DFT (r2SCAN) predicts that the Ag-substituted Σ5 (310)[001] STGB (Al site) of CsCl-type NiAl (solute concentration per unit boundary area: 1.29 nm⁻²) (remark: not checked against measurements) has a minimum E$_{seg}$ with respect to an equivalent bulk NiAl site (negative if bound) of -0.70 eV.